First-principles data

When a C atom (in C2H6Ga; bonded to 3 H and Ga; one of 2 alike) of reacted GaMe3 (split into C2H6Ga (on O) and CH3 (on Mo)) on Mo(110) surface with a 1/2 ML (2×1) oxygen overlayer in threefold sites (0.89 nm⁻² coverage) is calculated with PBEsol ΔSCF on r2SCAN+rVV10 geometries (remark: its lab check passed, but had no case like this; other products may be lower), the Fermi-referenced C 1s XPS binding energy calibrated to a single measured peak is 283.94 eV.
When In-doped anatase TiO₂ with 2 In substituting for Ti and 1 oxygen vacancy per 24 formula units (lowest-energy config. found, stress = 0, s.g. Pmm2, ideal-anatase axes a ≤ b) is calculated with LDA (remark: the same calculation in r2SCAN+rVV10 missed its lab check), the a-axis soft-mode frequency is 114 cm^-1, the soft-mode frequency ω_s in the b direction is 252 cm^-1, the soft-mode frequency along the c axis is 312 cm^-1, the soft-mode fraction of the ionic dielectric constant along a is 0.21, the ratio of the soft-mode dielectric strength to the ionic permittivity along b is 0.45 and the relative contribution of the soft mode to the lattice dielectric constant along c is 0.12.
When HfO₂ (polar orthorhombic Pca2₁) doped with Mn on 3.12% of the cation sublattice and charge-balanced by vacancies on 1.56% of O sites (σ = 0, Hf₃₁MnO₆₃ SQS (one configuration), lowest path found for P reversal of 32 f.u., no constraint on the path) is calculated with r2SCAN (remark: not checked against measurements), the ferroelectric switching barrier is 59.2 meV per formula unit.
When a C atom (bonded to 2 C and N) of intact adsorbed aniline on bare CoSi₂(111) slab whose topmost trilayer is Si–Co–Si (0.91 nm⁻² coverage) is calculated with PBEsol ΔSCF on r2SCAN+rVV10 geometries (remark: not checked against measurements), the core-level C 1s binding-energy shift (relative to C bonded to N and 2 C in gaseous aniline, after adding the adsorbate-free surface's work function) is -0.40 eV.
We ran HSE06 on the Sn–vacancy pair in diamond-cubic Ge (net magnetization 1 μB (q = -1), 0 μB (q = -2)) (remark: it has rearranged away from the named sites; depends on the cell's size; such barriers missed their lab check, and real ones can be far lower) and found that its non-radiative electron-capture barrier by Marcus theory, starting from charge state -1 is 2.20 eV and its Marcus-theory energy barrier to hole capture, initial charge -2 is 1.18 eV.
We ran r2SCAN on an O atom (of a hydroxyl; neighbours Zn at 2.05 Å (which has 4 O), In at 2.21 Å (5 O), Zn at 2.21 Å (5 O); H at 0.986 Å; 0.99 Å from the defect) at interstitial H (charge -1; as a hydroxyl; nearest metals Zn at 2.5 Å, In at 2.7 Å, In at 2.8 Å, Ga at 2.9 Å and Zn at 2.9 Å) in amorphous multicomponent oxide with In, Ga and Zn cations in a mole ratio of 2:2:1 (remark: such values missed their lab check; a learned potential made the glass; it may ionize in a larger cell; metals trap two of the electrons, and in HSE06 such forms are almost never as stable as charge +1; includes a lasting rearrangement of the glass) and found that its ¹⁷O quadrupole coupling constant (C_Q) is -5.45 MHz and its quadrupolar asymmetry parameter η_Q is 0.70.
When Si-N bond scission by aqueous NH₃ in Si(NHSiH₃)₂F-NHSiH₃ (a model cluster for Si3N4) (3 additional explicit water molecules, 1 M etchant, associative mechanism) is calculated with B3LYP-D4/C-PCM (remark: this method missed its lab check; ωB97M-V's Si-N barriers are far below those from measured etch rates), the G(top) − G(bottom) at 25 °C for the two points that set the ωB97M-V barrier is 96.0 kJ mol⁻¹.
We ran ωB97M-V//ωB97X-D3(BJ) on the gas-phase dissociative electron attachment e⁻ + Ru(allyl)Br(CO)2 → Ru(allyl)(CO)2 + Br⁻ (remark: not checked against measurements) and found that its thermodynamic threshold (T = 0 K) is -0.71 eV.
We ran BEEF-vdW on rev-vdW-DF2 geometries on an ordered monolayer of the phosphonic acid C11H23O3P (R-PO(OH)2 → RPO3H* + H*, R = undec-10-enyl, H* on a surface anion) on alpha-phase Al₂O₃ with a clean exposed (0001) plane (coverage 3.41 molecules nm⁻², 2 per surface cell) (remark: this kind of calculation missed its lab check; such changes were mostly too negative; protons moved, so the layer isn't quite the equation's product; includes a rearrangement of the surface) and found that its work function change upon coating (vacuum level shift, no band bending) is 0.76 eV.
We ran LAK on r2SCAN geometries on an In atom (bonded to 5 O; to 6 O without the defect; 2.89 Å from the defect) at interstitial H (charge -1; as H on metal; nearest metals In at 1.8 Å, In at 2.5 Å, In at 2.9 Å, Zn at 3.3 Å and Zn at 3.5 Å) in amorphous In-Ga-Zn oxide (In:Ga:Zn = 4:1:1) (remark: such values missed their lab check, which had only other elements; a learned potential made the glass; usually not the lowest form at this charge; includes a lasting rearrangement of the glass) and found that its nuclear quadrupole interaction constant C_Q(¹¹⁵In) is 361 MHz.
When the transition state of the gas-phase ligand exchange Si(CH3)3(N(CH3)2) + BH3 → SiH(CH3)2(N(CH3)2) + BH2CH3 (singlet path) is calculated with ωB97X-D3(BJ), the Si-C distance (breaking bond) is 1.99 angstrom, the Mayer bond order of the scissile silicon–carbon bond is 0.74, the B-H distance (breaking bond) is 1.21 angstrom, the Mayer bond order of the scissile boron–hydrogen bond is 0.77, the incipient Si–H bond distance is 2.09 angstrom and the Mayer bond order (MBO) of the Si–H bond being formed is 0.16.
We ran r2SCAN+rVV10 on Ta (single atom) / free-standing pristine 1L GaSe (remark: this method missed its lab check; a lower state that displaces an atom of the sheet isn't counted) and found that its E_ads at the most favorable site, referenced to the isolated atom, positive for binding is 4.55 eV and its energy change on moving one Ta atom from the bulk to its most stable site is 3.76 eV.
We ran RPBE//r2SCAN+rVV10 on a neutral C atom on Ge's site in clean Ge(001)-2×1, strained by −3.0% in its plane (1.20 nm² cell) (remark: r2SCAN+rVV10 missed its lab check) and found that its segregation energy from layer 9 to the surface layer, negative if favorable is -0.02 eV, its E_seg, 9th → 3rd layer, between dimer rows (negative if favorable) is 0.14 eV, its energy change on moving the atom from the ninth to the third layer, beneath a dimer row is -0.62 eV, its fourth-layer segregation energy between the dimer rows, referenced to the ninth layer, negative if favourable is 0.14 eV, its ΔE(9→4) under a dimer row, negative when favorable is -0.44 eV and its ΔE_seg (L9 → L6), <0 favourable is -0.09 eV.
When an O atom (neighbours Ga at 1.84 Å (which has 4 O), Ga at 1.84 Å (4 O), Zn at 2.02 Å (4 O)) in amorphous InGaZnO₄ with a low mass density of 5.24 g cm⁻³ (defect-free quenched configuration #7) is calculated with LAK ΔSCF on r2SCAN geometries (remark: not checked against measurements; a learned potential made the glass), the XPS chemical shift ΔE_b of the O 1s level relative to its mean in the defect-free film is 0.44 eV.
We ran rev-vdW-DF2 on NH2NH adsorbed on Ir(211) (remark: this method missed its lab check) and found that its formation energy w.r.t. NH₃(g) + H₂(g) is 0.06 eV.
When a Zn atom (neighbours O at 1.90, 1.99, 2.02 and 2.31 Å; nearest metal Zn at 2.87 Å; 2.35 Å from the defect) at interstitial H (charge 0; as H on metal; nearest metals Zn at 1.7 Å, In at 2.2 Å, Zn at 2.4 Å, Zn at 2.6 Å and Zn at 3.2 Å) in amorphous In-Ga-Zn oxide (In:Ga:Zn = 1:1:2) is calculated with HSE06 on r2SCAN geometries (remark: a learned potential made the glass; the structure isn't a minimum in HSE06; this form is never the stable one in HSE06), the spin-up minus spin-down s-electron count in the atomic PAW sphere is -0.002 electrons, the p-orbital spin population in the atom's PAW sphere is -0.002 electrons and the d spin density integrated over the atom's PAW sphere is 0.004 electrons.
When gaseous ZrCl3(StBu)⁺ (doublet, cation of: (tert-butanethiolato)trichlorozirconium) is calculated with ωB97X-D3(BJ), the widest angle at zirconium between Zr–Cl and Zr–S bonds is 110 degrees.
We ran LDA on wz-Al₀.₇₅Sc₀.₂₅N:Mg,Hf with 2.08% Mg and 2.08% Hf as percentages of all cation sites (stress-free, Al₃₄Sc₁₂HfMgN₄₈ SQS supercell, one configuration) (remark: the same calculation in r2SCAN+rVV10 missed its lab check) and found that its electromechanical coupling coefficient k_t² is 20.1 %.
We ran DD-RSH-CAM on Cr in an interstitial position in α-GeSe (remark: a lower state may be missing; a less sure level; less sure for a partly filled d or f shell; this method missed its lab check) and found that its (2+/+) defect level above the top of the valence band is 0.69 eV and its (2+/+) defect level below the bottom of the conduction band is 0.61 eV.
We ran scalar-relativistic LDA on a pair of neutral Cu and Bi atoms in vacuum (lowest-energy state found, with respect to the isolated atoms) (remark: not checked against measurements) and found that its energy relative to the separated atoms at R = 0.35 Å is 8405.3 eV, its energy relative to the separated atoms at R = 0.4 Å is 5778.1 eV, its energy relative to the separated atoms at R = 0.45 Å is 4092.0 eV, its energy relative to the separated atoms at R = 0.5 Å is 2935.5 eV, its energy relative to the separated atoms at R = 0.6 Å is 1547.6 eV and its energy relative to the separated atoms at R = 0.7 Å is 867.4 eV.
We ran r2SCAN+rVV10 on iPrOH adsorbed on bare AlN(10-10) (coverage 1.08 per nm², intact) (remark: not checked against measurements; at best metastable, as a reacted form is lower in r2SCAN+rVV10) and found that its binding energy to the surface (negative if bound) is -1.79 eV.
When gaseous InFBr2 is calculated with RPBE//r2SCAN+rVV10 (remark: only r2SCAN+rVV10 has a lab check's verdict), the ΔE_dimerization per dimer (negative if bound) is -1.33 eV.
We ran r2SCAN+rVV10//rev-vdW-DF2 on layer of Cl adatoms on the (100) surface of HfN with mixed Hf-N termination (1.03 nm² surface supercell) (remark: not checked against measurements; the surface itself rearranges; at best metastable in rev-vdW-DF2; a forced packing, past saturation; the program warned about an electronic state) and found that its integral formation energy per adsorbate at 12.7 nm⁻², referred to gaseous Cl₂ is -2.33 eV.
When the gas-phase protolysis Ir(MeCp)(cod) + HI → Ir(cod)I + MeCpH (MeCpH: 1-methylcyclopentadiene, cod: 1,5-cyclooctadiene) is calculated with r2SCAN-D4//ωB97X-D3(BJ) (remark: the same calculation in ωB97M-V missed its lab check on activation energies; the saddle lies below the separated products), the activation enthalpy at 298 K relative to the separated reactants on the singlet surface is 44.3 kJ mol⁻¹.
When the aqueous cleavage of the Si-O bond of Si(CH=CH2)(OH)2-OSiH3 (a cluster model of a low-k film or a silane's monolayer) by OH⁻ (3 additional explicit water molecules, 1 M etchant, associative mechanism) is calculated with ωB97M-V/C-PCM//B3LYP-D4 (remark: this method missed its lab check), the largest free energy barrier at 25 °C measured from the reactants or any preceding minimum is 50.5 kJ mol⁻¹ and the decadic logarithm of the Eyring–Polanyi rate per bond in s⁻¹ at 25 °C with etchant at 1 mol dm⁻³ is 3.9.
We ran r2SCAN+rVV10 on wurtzite Al₀.₈₃Sc₀.₁₇N alloyed with La at 8.33% of the cation sites (σ = 0, Al₃₆Sc₈La₄N₄₈ SQS (one configuration), lowest path found for P reversal of 48 f.u., no constraint on the path) (remark: not checked against measurements) and found that its ferroelectric switching barrier is 55.8 meV per formula unit.
When a Ga atom (bonded to 4 O at 1.83 to 1.85 Å; 5.9 Å into the amorphous InGaZnO4 from the interface) in a stack of a-HfO₂/a-InGaZnO₄ stack is calculated with HSE06 ΔSCF (remark: atoms' shifts narrowly missed their lab check; one small model of the interface), the Ga 2p chemical shift from the average binding energy in the bulk-like region of the amorphous InGaZnO₄ is -0.16 eV.
When gaseous CHI (name: iodomethylene) is calculated with ωB97M-V without VV10//ωB97X-D3(BJ) (remark: not checked against measurements; a ground state's spin is unsure), the isotropic static electronic polarizability is 7.31 Å³.
We ran ωB97M-V//ωB97X-D3(BJ) on gaseous VCp (name: (cyclopentadienyl)vanadium) and found that its ground-state spin multiplicity (2S + 1) is 5.
When an O atom (bonded to 1 In, 1 Ga and 1 Zn; 3.04 Å from the defect) at an O vacancy (charge +2; the missing O was bonded to 1 Ga and 3 Zn; nearest metals Zn at 2.2 Å, Zn at 2.4 Å, Ga at 2.7 Å, Zn at 2.9 Å and In at 3.5 Å) in amorphous multicomponent oxide with In, Ga and Zn cations in a mole ratio of 1:2:1 is calculated with HSE06 on r2SCAN geometries (remark: such values missed their lab check; a learned potential made the glass), the ¹⁷O quadrupole coupling constant (C_Q) is 4.87 MHz.
We ran ωB97X-D3(BJ) on gaseous SnClBr2⁻ (singlet, anion of: dibromochlorotin) and found that its Hirshfeld charge on Sn is 0.14 e, its Hirshfeld charge on Cl is -0.38 e and its Hirshfeld charge per Br atom is -0.38 e.
When an O atom (bonded to 1 In, 2 Ga and 1 Zn; 2.76 Å from the defect) at an O vacancy (charge +2; the missing O was bonded to 1 Ga and 2 Zn; nearest metals Zn at 2.4 Å, Zn at 2.5 Å, Ga at 2.7 Å, In at 2.9 Å and Ga at 3.4 Å) in amorphous In-Ga-Zn oxide (In:Ga:Zn = 5:1:3) is calculated with r2SCAN (remark: such values missed their lab check; a learned potential made the glass; the sign means little, as η is near 1), the ¹⁷O quadrupole coupling constant (C_Q) is 3.34 MHz and the quadrupolar asymmetry parameter η_Q is 0.97.